First-principles data

GGA-PBEsol predicts that Co2Cu4AgPt (Pmm2) has an electronic density of states near the Fermi level (within about 0.2 eV) of 0.838 states/eV per atom, a spin polarization near EF of -60.56 % and a largest on-site spin moment of 1.679 μB.

DFT-LDA gives C27H20OSe2 (P-1) a mh* (harmonic average over directions) of 4.911 m₀.

HSE gives SrO6Br2 (C2/c) a mean atomic volume of 16.8 Å^3/atom.

TM predicts that TaPt6Pb (P4/mmm) has a mean atomic volume of 16.2 Å^3/atom.